DFT results

| Formula | Symmetry | Theory | Remark | CdZn₃O₄–MgZn₃O₄ mixing energy (Cm endmembers as reference) [meV/atom] |
|---|---|---|---|---|
| MgCdZn6O8 | Cm | LAK | doubtful: it includes the strain energy of another functional's geometry | 6.490 |